Calculated properties

We ran HSEsol on monoclinic ordered BaSrZn0.5Hg0.5Bi2 [Cm, no. 8] and found that its calculated energy gap is 0.2 eV. We ran HSE06 hybrid DFT on tetragonal Ba2Cu3BiO6 [P4/mmm, no. 123] and found that its calculated energy gap is 0.0 eV. When orthorhombic Ni7Li5 [Pmm2, no. 25] is calculated with HSE06 hybrid DFT, the calculated energy gap is 0.0 eV. We ran DFT (PBEsol) on the (100) surface of Fe5Ir [Cmmm] (6.1 Å film) and found that its calculated energy gap is 0.0 eV.